Computed values

Fr2PbBr2Cl2 in #139 was studied in r2SCAN with spin–orbit coupling, where its spin splitting ΔE_VB equals 0.00 meV, its spin-splitting coefficient α_VB equals 0.00 eV Å, its spin-orbit-induced spin splitting in the conduction band equals 0.00 meV and its conduction-band spin-splitting coefficient α equals 0.00 eV Å.
TlICl in #139 was studied in r2SCAN with spin–orbit coupling, where its spin splitting ΔE_VB equals 0.00 meV, its spin-splitting coefficient α_VB equals 0.00 eV Å, its spin-orbit-induced spin splitting in the conduction band equals 0.00 meV and its conduction-band spin-splitting coefficient α equals 0.00 eV Å.
Cs2Mo3O9(SeO3) in #173 was studied in r2SCAN with spin–orbit coupling, where its spin splitting ΔE_VB equals 0.00 meV and its spin-orbit-induced spin splitting in the conduction band equals 3 meV.
CaInF5 in #71 was studied in r2SCAN with spin–orbit coupling, where its spin splitting ΔE_VB equals 0.00 meV, its spin-splitting coefficient α_VB equals 0.00 eV Å, its spin-orbit-induced spin splitting in the conduction band equals 0.00 meV and its conduction-band spin-splitting coefficient α equals 0.00 eV Å.
NaYCl4 in #13 was studied in r2SCAN with spin–orbit coupling, where its spin splitting ΔE_VB equals 0.00 meV, its spin-splitting coefficient α_VB equals 0.00 eV Å, its spin-orbit-induced spin splitting in the conduction band equals 0.00 meV and its conduction-band spin-splitting coefficient α equals 0.00 eV Å.
Within r2SCAN with spin–orbit coupling, KNa2AgCl4 in #63 is found to have a spin splitting ΔE_VB of 0.00 meV, a spin-splitting coefficient α_VB of 0.00 eV Å, a spin-orbit-induced spin splitting in the conduction band of 0.00 meV and a conduction-band spin-splitting coefficient α of 0.00 eV Å.
Within r2SCAN with spin–orbit coupling, Ba2BeO3 in #64 is found to have a spin splitting ΔE_VB of 0.00 meV, a spin-splitting coefficient α_VB of 0.00 eV Å, a spin-orbit-induced spin splitting in the conduction band of 0.00 meV and a conduction-band spin-splitting coefficient α of 0.00 eV Å.
Na4GaRh3S8 in #166 was studied in r2SCAN with spin–orbit coupling, where its spin splitting ΔE_VB equals 0.00 meV, its spin-splitting coefficient α_VB equals 0.00 eV Å, its spin-orbit-induced spin splitting in the conduction band equals 0.00 meV and its conduction-band spin-splitting coefficient α equals 0.00 eV Å.
Within r2SCAN with spin–orbit coupling, Sr4Al6CrO16 in #119 is found to have a spin splitting ΔE_VB of 0.00 meV and a spin-orbit-induced spin splitting in the conduction band of 0.00 meV.
Within r2SCAN with spin–orbit coupling, C18H14BrNO2S in #2 is found to have a spin splitting ΔE_VB of 0.00 meV, a spin-splitting coefficient α_VB of 0.00 eV Å, a spin-orbit-induced spin splitting in the conduction band of 0.00 meV and a conduction-band spin-splitting coefficient α of 0.00 eV Å.
C6H12O4 in #13 was studied in r2SCAN with spin–orbit coupling, where its spin splitting ΔE_VB equals 0.00 meV, its spin-splitting coefficient α_VB equals 0.00 eV Å, its spin-orbit-induced spin splitting in the conduction band equals 0.00 meV and its conduction-band spin-splitting coefficient α equals 0.00 eV Å.
Na2AgNbS4 in #121 was studied in r2SCAN with spin–orbit coupling, where its spin splitting ΔE_VB equals 0.00 meV, its spin-splitting coefficient α_VB equals 0.08 eV Å and its spin-orbit-induced spin splitting in the conduction band equals 0.00 meV.
Within r2SCAN with spin–orbit coupling, Ba2Zn2(PO4)2(TeO3) in #14 is found to have a spin splitting ΔE_VB of 0.00 meV, a spin-splitting coefficient α_VB of 0.00 eV Å, a spin-orbit-induced spin splitting in the conduction band of 0.00 meV and a conduction-band spin-splitting coefficient α of 0.00 eV Å.
KBaAs in #194 was studied in r2SCAN with spin–orbit coupling, where its spin splitting ΔE_VB equals 0.00 meV, its spin-splitting coefficient α_VB equals 0.00 eV Å, its spin-orbit-induced spin splitting in the conduction band equals 0.00 meV and its conduction-band spin-splitting coefficient α equals 0.00 eV Å.
Within r2SCAN with spin–orbit coupling, Cs6H4S in #63 is found to have a spin splitting ΔE_VB of 0.00 meV, a spin-splitting coefficient α_VB of 0.00 eV Å, a spin-orbit-induced spin splitting in the conduction band of 0.00 meV and a conduction-band spin-splitting coefficient α of 0.00 eV Å.
LiSiH6I in #1 was studied in r2SCAN with spin–orbit coupling, where its spin splitting ΔE_VB equals 4 meV, its spin-splitting coefficient α_VB equals 0.10 eV Å and its spin-orbit-induced spin splitting in the conduction band equals 0.00 meV.
Within r2SCAN with spin–orbit coupling, CeScO3Cl in C2/m is found to have a spin splitting ΔE_VB of 0.00 meV, a spin-splitting coefficient α_VB of 0.00 eV Å, a spin-orbit-induced spin splitting in the conduction band of 0.00 meV and a conduction-band spin-splitting coefficient α of 0.00 eV Å.
Within r2SCAN with spin–orbit coupling, LiCa3Si2N5 in #15 is found to have a spin splitting ΔE_VB of 0.00 meV, a spin-splitting coefficient α_VB of 0.00 eV Å, a spin-orbit-induced spin splitting in the conduction band of 0.00 meV and a conduction-band spin-splitting coefficient α of 0.00 eV Å.
Sr2Ge2Se5 in #14 was studied in r2SCAN with spin–orbit coupling, where its spin splitting ΔE_VB equals 0.00 meV, its spin-splitting coefficient α_VB equals 0.00 eV Å, its spin-orbit-induced spin splitting in the conduction band equals 0.00 meV and its conduction-band spin-splitting coefficient α equals 0.00 eV Å.
Fr2KGa9 in #119 was studied in r2SCAN with spin–orbit coupling, where its spin splitting ΔE_VB equals 5 meV and its spin-orbit-induced spin splitting in the conduction band equals 23 meV.
La2PdSe3 in #62 was studied in r2SCAN with spin–orbit coupling, where its spin splitting ΔE_VB equals 0.00 meV, its spin-splitting coefficient α_VB equals 0.00 eV Å, its spin-orbit-induced spin splitting in the conduction band equals 0.00 meV and its conduction-band spin-splitting coefficient α equals 0.00 eV Å.
Within r2SCAN with spin–orbit coupling, Na2YScO4 in #10 is found to have a spin splitting ΔE_VB of 0.00 meV, a spin-splitting coefficient α_VB of 0.00 eV Å, a spin-orbit-induced spin splitting in the conduction band of 0.00 meV and a conduction-band spin-splitting coefficient α of 0.00 eV Å.
Within r2SCAN with spin–orbit coupling, CaTi2TeO8 in C2/m is found to have a spin splitting ΔE_VB of 0.00 meV, a spin-splitting coefficient α_VB of 0.00 eV Å, a spin-orbit-induced spin splitting in the conduction band of 0.00 meV and a conduction-band spin-splitting coefficient α of 0.00 eV Å.
NaSr2Cd2Sb3 in Pnma was studied in r2SCAN with spin–orbit coupling, where its spin splitting ΔE_VB equals 0.00 meV, its spin-splitting coefficient α_VB equals 0.00 eV Å, its spin-orbit-induced spin splitting in the conduction band equals 0.00 meV and its conduction-band spin-splitting coefficient α equals 0.00 eV Å.
Within r2SCAN with spin–orbit coupling, Rb2Pt3S4 in Fmmm is found to have a spin splitting ΔE_VB of 0.00 meV, a spin-splitting coefficient α_VB of 0.00 eV Å, a spin-orbit-induced spin splitting in the conduction band of 0.00 meV and a conduction-band spin-splitting coefficient α of 0.00 eV Å.
Rb2KTlF4 in #10 was studied in r2SCAN with spin–orbit coupling, where its spin splitting ΔE_VB equals 0.00 meV, its spin-splitting coefficient α_VB equals 0.00 eV Å, its spin-orbit-induced spin splitting in the conduction band equals 0.00 meV and its conduction-band spin-splitting coefficient α equals 0.00 eV Å.
RbLa(SO4)2 in P2/c was studied in r2SCAN with spin–orbit coupling, where its spin splitting ΔE_VB equals 0.00 meV, its spin-splitting coefficient α_VB equals 0.00 eV Å, its spin-orbit-induced spin splitting in the conduction band equals 0.00 meV and its conduction-band spin-splitting coefficient α equals 0.00 eV Å.
Within r2SCAN with spin–orbit coupling, La3NbO4Se2F2 in #62 is found to have a spin splitting ΔE_VB of 0.00 meV, a spin-splitting coefficient α_VB of 0.00 eV Å, a spin-orbit-induced spin splitting in the conduction band of 0.00 meV and a conduction-band spin-splitting coefficient α of 0.00 eV Å.
Within r2SCAN with spin–orbit coupling, Ba3Ga3N5 in C2/c is found to have a spin splitting ΔE_VB of 0.00 meV, a spin-splitting coefficient α_VB of 0.00 eV Å, a spin-orbit-induced spin splitting in the conduction band of 0.00 meV and a conduction-band spin-splitting coefficient α of 0.00 eV Å.
Cu2CdSiSe2S2 in #5 was studied in r2SCAN with spin–orbit coupling, where its spin splitting ΔE_VB equals 1 meV, its spin-splitting coefficient α_VB equals 0.11 eV Å, its spin-orbit-induced spin splitting in the conduction band equals 0.00 meV and its conduction-band spin-splitting coefficient α equals 0.06 eV Å.
Within r2SCAN with spin–orbit coupling, Ag2O(SO4) in #12 is found to have a spin splitting ΔE_VB of 0.00 meV, a spin-splitting coefficient α_VB of 0.00 eV Å, a spin-orbit-induced spin splitting in the conduction band of 0.00 meV and a conduction-band spin-splitting coefficient α of 0.00 eV Å.
Within r2SCAN with spin–orbit coupling, RbSn2Br5 in I4/mcm is found to have a spin splitting ΔE_VB of 0.00 meV, a spin-splitting coefficient α_VB of 0.00 eV Å, a spin-orbit-induced spin splitting in the conduction band of 0.00 meV and a conduction-band spin-splitting coefficient α of 0.00 eV Å.